When Lu-doped polar orthorhombic Hf$_{0.5}$Zr$_{0.5}$O$_2$ (Pca2₁) with Lu on 6.25% of cation sites and charge-compensating vacancies on 1.56% of O sites (fully relaxed, one Hf$_{15}$Zr$_{15}$Lu$_2$O$_{63}$ special quasirandom structure (SQS), single-domain, x_1 along the long axis and x_3 along P, with P referenced to fluorite) is calculated with DFT-r2SCAN (remark: not checked against measurements), the piezoelectric constant e$_{33}$ is -1.18 C m⁻², the piezoelectric constant e$_{31}$ is -1.51 C m⁻², the piezoelectric constant e$_{32}$ is -1.49 C m⁻², the piezoelectric constant e$_{15}$ is -0.23 C m⁻² and the piezoelectric constant e$_{24}$ is 0.65 C m⁻².

We ran harmonic transition-state theory on optB88-vdW//rev-vdW-DF2 on SiH$_2$CH$_2$CHCH$_2$(a) → SiHCH$_2$CHCH$_2$(a) + H(a) on CoSi$_2$(110)-Co/Si (remark: the same calculation in rev-vdW-DF2 missed its lab check on barriers; the surface itself rearranges) and found that its 300 °C reverse rate constant per site at unit coverages, log10(k/s⁻¹) is 10.1.

When the gas-phase EI fragmentation IrO$_2$Cl$_2$ + e⁻ → [IrO$_2$Cl]⁺ + Cl + 2e⁻ is calculated with PBE0-D3(BJ)//ωB97X-D3(BJ) (remark: not checked against measurements), the thermochemical reaction threshold ΔE(0 K) is 11.84 eV.

We ran HSE06 on r2SCAN geometries on a Zn atom (bonded to 4 O; 2.97 Å from the defect) at an O vacancy holding two H (charge +2; as one H on metal and a hydroxyl; the missing O was bonded to 1 In, 1 Ga and 1 Zn; nearest metals Ga at 1.6 Å, Zn at 2.0 Å, Zn at 3.0 Å, In at 3.0 Å and In at 3.6 Å) in amorphous InGaZnO4 of low density (5.24 g/cm³) (remark: such values missed their lab check; a learned potential made the glass) and found that its QCC C_Q for Zn-67 is 29.5 MHz.

We ran RPBE on In on Ge's site next to interstitial H in diamond-cubic Ge (Fd-3m) (at the measured lattice, charge 0, Cs symmetry, local vibrational mode: the highest of 3, mainly a stretch of Ge-H) (remark: the cell may be too small; rough, as the stretch pulls hard on its neighbours) and found that its vibrational wavenumber in the harmonic approximation using a cell with 64 sites and a single k point is 1856 cm⁻¹.

We ran r2SCAN with HSE06 band edges on an interstitial P atom in w-AlN (remark: a lower state may be missing) and found that its 0–0 transition energy for electron capture starting from charge state +1 is 3.08 eV, its structural relaxation energy after a defect of charge +1 captures an electron is 2.90 eV, its average vibrational quantum for electron capture by a centre of charge +1 is 44 meV, its Huang–Rhys factor S (lower bound, electron capture, q = +1) is 66.4 and its classical barrier height E$_b$ for radiationless electron capture at defect charge +1 is 0.00 eV.

When the bcc Mo Σ17(530)/[001] symmetric tilt GB with N solute atoms (interstitial occupancy, solute areal density of 3.46×10¹⁴ cm⁻²) is calculated with r2SCAN + Landauer transport (remark: this method missed its lab check on pure metals' clean boundaries; may not be converged), the solute-induced increase in specific grain boundary resistance is 0.112 fΩ m², the RA product is 0.973 fΩ m², the R̄ is 53.8 % and the G/A (Landauer) is 0.5536 ×10¹⁵ S/m².

We ran r2SCAN+rVV10 on the reaction N-SiH3* + N → N-SiH2* + NH (hydrogen abstraction by a radical; following N-H* + SiH3(NiPr2) → N-SiH3* + HNiPr2; the grafted Si is bonded to one NH of the surface) on β-Si$_3$N$_4$(0001) with NH$_2$ at 6.0 × 10¹⁴ cm⁻² and NH at 6.0 × 10¹⁴ cm⁻² (simulation cell of area 1.50 nm²) (remark: not checked against measurements) and found that its final-state energy with the by-product desorbed, referenced to the isolated reactants is 0.27 eV, its reaction energy ΔE from non-interacting reactants to adsorbed products, desorption not included is 0.02 eV and its ΔE for desorption of the volatile product is 0.25 eV.